Cu substituting for Al in hcp Al in P63/mmc (1 in 36) was studied in r2SCAN-L (remark: doubtful: it includes the strain energy of another functional's geometry), where its ΔE$_{sub}$ equals -0.05 eV.